* indium gallium zinc oxide (P2/m, no. 10), vacancy on the O sublattice adjacent to a Zn antisite on the Ga site (V_O–Zn_Ga), ordered cation arrangement, most stable geometry at each charge q: r²SCAN (remark: one charge would lose its carrier to a band; not checked against measurements) charge-state transition level (+/-) referenced to the VBM 1.97 eV, pressure derivative of the (+1/-1) level position above the valence-band maximum -28 meV/GPa, pressure dependence of the (+1/-1) level depth below EC, d(EC − ET)/dP 48 meV/GPa
* CuAu-ordered Ga₀.₅Al₀.₅As (P-4m2, no. 115), Na incorporated on the Al sublattice (Na_Al), ordered alloy: r2SCAN with HSE06 band edges + a polaron self-interaction correction (remark: may be too deep) charge-state transition level (-/2-) referenced to the VBM 0.85 eV, charge-state transition level (-/2-) under the CBM 1.00 eV